{"formula": "Ag8Al", "sg": "I4/mmm", "xc": "r2SCAN meta-GGA", "formation enthalpy [eV/atom]": 0.0}